Simulation summary

cubic SrVO3; DFT (r2SCAN); bulk modulus 198 GPa